DFT results

* antiperovskite La3AlC: hybrid DFT (HSE06) mean density of states in a window of roughly ±0.2 eV centred on E_F 0.431 states/eV per atom
* orthorhombic Ca2Rh2Zn (space group Immm, no. 71): DFT (PBEsol) mean density of states in a window of roughly ±0.2 eV centred on E_F 0.608 states/eV per atom, Hill shear modulus 31.07 GPa, Young's modulus (Voigt–Reuss–Hill average) 82.86 GPa, Poisson's ratio (Hill) 0.334, longitudinal wave velocity of the polycrystalline aggregate 4.573 km s⁻¹, shear sound speed (polycrystalline) 2.285 km s⁻¹